Calculated properties

r²SCAN gives an ordered alloy with Sc substituting for 1 of 2 Ga atoms in GaN (gallium mononitride) [P6<sub>3</sub>mc, No. 186] (wurtzite structure, neutral GaScN2 cell of symmetry P3m1, Sc fills whole (0001) planes, in shear on (10-10) along [-12-10], other stresses relaxed) a strain normal to the plane (at 21% shear strain) of 4.0 % and a strain normal to the plane (at 24.5% shear strain) of 4.9 %.